Calculations on Er_Cd in zinc-blende cadmium sulfide with DD-RSH-CAM yield a nearest-neighbour Er–S distance, charge state +1 of 2.60 Å and a displacement of Er from the lattice site in charge state +1 of 0.04 Å.